Calculated properties

compound; space group; case; method; phonon thermal conductivity along c at 300 K from Boltzmann transport calculations with the HSE06 hybrid functional [W/(m K)]; measured
andalusite (Al2SiO5); -; temperature: 300; HSE06; 12.90; thermal conductivity 7.58 W/(m K) (andalusite, 293 K)
WO3; P6cc; temperature: 300; HSE06; 11.65; -
Zn2Ge5N8; Pmn21; temperature: 300; HSE06; 79.24; -
Be2ZnAs2; P-421m; temperature: 300; HSE06; 8.33; -
NaAlSi3As2; No. 160; temperature: 300; HSE06; 1.77; -
SrAgHfTaO6; No. 4; temperature: 300; HSE06; 1.81; -
ZnGa2GeN4; No. 31; temperature: 300; HSE06; 95.09; -
PrVO4; No. 14; temperature: 300; HSE06; 2.28; -